formula & case & method & remark & thermodynamic transition level ε(+3/+2) relative to the valence band maximum of amorphous InGaZn₄O₇ [eV] \\
\hline
interstitial C near the interface of amorphous Al2O3 on amorphous InGaZn4O7 & 5.7 Å into the amorphous InGaZn4O7 from interface 2, bonded to 3 O at charge +4, bonded to 1 In + 2 O at charge +2 & HISS & one site in one model; a metastable level in HSE06; includes a wider rearrangement of the stack; not converged with the cell's size; its depth differs with its charge; the same calculation in HSE06 missed its lab check & 1.20 \\